DFT results

AM05 run on La2Pt2SiGe (Imm2, no. 44), periodic 1/1 multilayer finished: DOS within ~0.4 eV of EF = 0.658 states/eV per atom
PBEsol run on Ga4P2SbAs (Cm, no. 8), periodic 1/1 multilayer finished: theoretical density = 4.920 g/cm³, average nearest-neighbor distance = 2.408 Å, lattice constant a = 14.85 Å, b-axis length = 3.992 Å, unit cell dimension c = 6.910 Å, angle between the a and c axes of the conventional cell = 117.6 degrees